Formula; Symmetry; Case; Method; Remark; Result
Ag1 Ba2; I4/mcm, #140; -; PET-OMat-S (machine-learned potential); -; formation energy per atom -0.17 eV atom⁻¹
Hf1 O8 Sn3; P4̄m2, #115; [001] axis strained uniaxially by -1.5%; PBEsol; without LO-TO splitting; highest Γ-point phonon frequency 733 cm^-1
ordered Mg₀.₇₅Cd₀.₂₅O; R3̄m, #166; constrained to the Mg₃ZnO₄ lattice; r2SCAN; -; "⟨dNN⟩ 2.079 Å; avg. NN distance at the Cd site (6 neighbors) 2.269 Å"
Cs1 Li1 Mn1 Te2; I4̄m2, #119; (001) in-plane biaxial strain of -0.8%; SevenNet-0 (machine-learned potential); not the ground state; "total energy per atom referenced to zero strain 0.404 meV/atom; mean in-plane stress (negative in compression) -0.235 GPa"